First-principles data

PET-OMat-S (machine-learned potential) run on PbSi4Ge5 (space group I-4m2), (100) surface, 8.1 Å film (remark: doubtful: the cells may differ in a second way, such as a distortion that only some of them made, so their differences needn't come from the stated change) finished: surface formation energy = 0.78 J m-2
PW91 run on LaCuSbO (space group P4/nmm), (100) surface, 6.1 Å film finished: surface formation energy = 0.81 J m-2